Calculated properties

BaCa2Cu2Ga2 (R-3m, No. 166) / r2SCAN meta-GGA / volume 26.8 Å³ per atom
Mn2AgSnTe4 (I-42m, No. 121) / DFT (PBEsol) / energy of formation -0.01 eV per atom